Q: What does SevenNet-l3i5 (machine-learned potential) give for cubic NiAlGe [#216] (uniaxial strain ∥ [110]: +1.6%)?
A: The energy relative to the unstrained cell is 1.022 meV/atom and the uniaxial stress, positive in tension is 1.417 GPa.

Task: estimate the mBJ result for monoclinic Cs₂SrZn₂Se₄ [#12].
Answer: calculated band gap 3.23 eV

Q: What does r²SCAN+SOC give for trigonal Si₇Ge₉ [#156] (uniaxial strain ∥ [0001]: +2.4%)?
A: The volume is 21.9 Å³/atom.

Q: What does DFT (PBEsol) give for monoclinic GaAlIn₃BAs₆ [#8]?
A: The longitudinal speed of sound in a polycrystal is 4.561 km/s, the transverse speed of sound in a polycrystal is 2.511 km/s and the elastic Debye temperature is 290.9 K.

Q: What does r2SCAN meta-GGA give for tetragonal CaYPt₂ [#123] (uniaxial strain ∥ [001]: +1.5%)?
A: The volume is 21.3 Å³/atom.

In the lab, Cu2CdSnS4 (I-42m) shows a band gap of 1.24 eV (stannite, 300 K, direct, average or recommended value).
Q: What does PBE0 give for černýite (Cu₂CdSnS₄)?
A: The calculated smallest direct gap is 1.866 eV.

Q: What does PET-OMAD-S (machine-learned potential) give for trigonal ScPd₂Mg₂ [#164] (remark: without LO-TO splitting)?
A: The top optical phonon is 272 cm-1.

Task: estimate the rVV10 result for tetragonal MnSi₂ [#123].
Answer: density of states within about 0.2 eV of the Fermi level 0.723 states/eV per atom, mean Fermi velocity 2.274 10⁵ m/s, spin polarisation near the Fermi level -44.37 % and largest spin moment on one atom 0.450 μB

Task: estimate the r2SCAN meta-GGA result for monoclinic Cd₃In₂GaP₃Se₃ [#8] (P = 1 GPa).
Answer: volume 25.6 Å³/atom

Q: What does r2SCAN meta-GGA give for tetragonal KRbAl₂O₄ [#82]?
A: The static permittivity is 8.9.

Q: What does HSEsol give for cubic HfRuCoZn [#216]?
A: The density of states within about 0.2 eV of the Fermi level is 0.527 states/eV per atom, the mean Fermi velocity is 5.381 10⁵ m/s, the shear modulus (Hill average) is 76.17 GPa, the Young's modulus (Hill average) is 202.6 GPa, the elastic constant C11 is 287.3 GPa and the elastic constant C12 is 154.7 GPa.

Q: What does SevenNet-l3i5 (machine-learned potential) give for monoclinic InGa₃P₂Sb₂ [#6] (uniaxial strain ∥ [100]: -3%) (remark: without LO-TO splitting)?
A: The top optical phonon is 317 cm-1.